First-principles data

LDA gives the (111) surface of Cu2O (Pn-3m) (7.5 Å film) an electron affinity of 4.72 eV. When Cu2O (Pn-3m) is measured, the electron affinity is 3.1 eV (approximate value).